Within r2SCAN with a full core hole, an O atom (neighbours Ga at 1.82 Å (which has 4 O), Ga at 1.94 Å (5 O), Ga at 1.96 Å (5 O); 2.17 Å from the defect) at an O vacancy (charge +2; the missing O was bonded to 2 In and 1 Ga; nearest metals Ga at 2.1 Å, In at 2.2 Å, In at 2.4 Å, Ga at 2.9 Å and Ga at 3.4 Å) in a-In-Ga-O (cation ratio In:Ga = 1:2) (remark: such values missed their lab check; a learned potential made the glass) is found to have an O K-edge XANES onset shift (same atom, with defect minus without) of 0.22 eV and an O K-edge XAS spectral centroid relative to that of the same atom in the absence of the defect of -0.03 eV.
An O atom (neighbours Ga at 1.82 Å (which has 4 O), Ga at 1.86 Å (4 O), Zn at 1.91 Å (3 O); 3.62 Å from the defect) at an O vacancy (charge 0; the missing O was bonded to 2 Ga and 1 Zn; nearest metals Ga at 0.9 Å, Ga at 2.0 Å, Zn at 2.2 Å, Zn at 2.9 Å and Ga at 3.2 Å) in amorphous multicomponent oxide with In, Ga and Zn cations in a mole ratio of 2:3:1 was studied in LAK with a full core hole on r2SCAN geometries (remark: such values missed their lab check; a learned potential made the glass; includes a lasting rearrangement of the glass), where its O K-edge XANES onset shift (same atom, with defect minus without) equals 0.36 eV and its O K-edge XAS spectral centroid relative to that of the same atom in the absence of the defect equals -0.13 eV.